Simulation summary

Calculations on a palladium-on-indium substitution in corundum-type In2O3 (site fraction 1/12) with r²SCAN-L (remark: doubtful: it includes the strain energy of another functional's geometry) yield a substitution energy of 4.03 eV.

Calculations on a tellurium-on-sulfur substitution in Ag2CuSbS4 (space group I-42m, #121) (site fraction 1/16) with r²SCAN yield a substitution energy of 0.58 eV.

Calculations on a zirconium-on-titanium substitution in P-Ti3AlC (site fraction 1/24) with BEEF-vdW yield a substitution energy of 0.38 eV.

With GGA-PBEsol, we obtain for a tin-on-aluminum substitution (5-fold site) in calcium platinum aluminum silicide Ca2Pt4Al3Si (space group P-4m2, #115) (site fraction 1/12) a substitution energy of 0.78 eV.